| Crystal | System | Functional | Remark | Result |
|---|---|---|---|---|
| Hf in place of one Ni atom in the top plane of the Ni-terminated δ-Ni2Si(100) surface | axes b < a < c | rev-vdW-DF2 | this method missed its lab check on pure metals; the clean slab may be magnetic | substitution energy (Hf taken from solid Hf, Ni returned to ferromagnetic solid Ni) 0.24 eV |
| O at the coincidence boundary between Ru (0001) and 3C-SiC (111) terminated by Si | most stable solute position, Γ = 1/0.76 atoms/nm², 4:3 interface supercell, twisted by 30°, SiC lattice strained 1.4% and 1.4% | DFT-r2SCAN | an idealized interface, with no sites tried inside the SiC | shortest O-Si distance from the solute 1.69 Å; shortest O-Ru distance from the solute 1.96 Å; Bader charge of the O solute -1.31 e; Hirshfeld magnetic moment of the O solute 0.00 μB; Voronoi volume of the O solute 10.3 Å³ |
| Si2H6(ads) on TiSi2(111) (C54 phase, Si-terminated, precovered with CH3CH(CH3)O at 4.4 × 10¹⁴ cm⁻²) | surface cell area 1.36 nm² | optB88-vdW//rev-vdW-DF2 | the same calculation in rev-vdW-DF2 missed its lab check on clean surfaces; the surface itself rearranges; the layer rearranges into a lower form than its reference; an adsorbed state may be short-lived; the search may have missed a lower arrangement of the layer; it binds differently on the clean surface | change in adsorption energy from the clean surface (positive if weaker) 0.17 eV |
| gaseous Hf(SiMe3)Cl3 | name: trichloro(trimethylsilyl)hafnium | ωB97M-V//ωB97X-D3(BJ) | not checked against measurements | vertical ionization energy 8.68 eV; adiabatic ionization energy 7.98 eV; vertical electron affinity 0.76 eV; adiabatic electron affinity 1.15 eV; anion vertical detachment energy 1.86 eV |
| Cl substituting for Ru at the Σ9 (221)[1-10] symmetric tilt grain boundary in CsCl-type RuAl | one solute atom per 0.80 nm² | DFT-PBEsol | not checked against measurements | Rice-Wang change in the work of separation per solute atom (negative if embrittling) (solute at its most stable site on either fracture surface) -4.42 eV |
| amorphous In-Ga-Zn oxide (In:Ga:Zn = 10:1:1) | O atom (bonded to 4 In; 2.54 Å from the defect) at an O vacancy (charge +2; the missing O was bonded to 3 In and 1 Zn; nearest metals Zn at 2.1 Å, In at 2.2 Å, In at 2.3 Å, In at 2.3 Å and Ga at 3.4 Å) | DFT-r2SCAN | such values missed their lab check; a learned potential made the glass | quadrupole coupling C_Q of ¹⁷O 3.41 MHz; field-gradient asymmetry η 0.72 |
| vapor-phase elimination of atomic O from SeOF3 to give SeF3 | - | CCSD(T)//ωB97X-D3(BJ) | not checked against measurements | bond dissociation energy at 0 K 2.70 eV |
| the aqueous cleavage of the Si-N bond of Si(NH2)3-NHSiH3 (a cluster model of silicon nitride) by H3PO4 with H3O⁺ | 3 further explicit waters, etchant at 1 mol/L, its parts already together, associative path | ωB97M-V/SMD//B3LYP-D4 | this method missed its lab check; probably overstates the barrier, as another protonated group would leave first; ωB97M-V's Si-N barriers are far below those from measured etch rates | Gibbs energy barrier at 25 °C (largest rise from the reactants or any minimum reached first) 42.2 kJ/mol; log10 of the Eyring rate per bond in s⁻¹ (25 °C, 1 mol/L of preassociated etchant) 5.4 |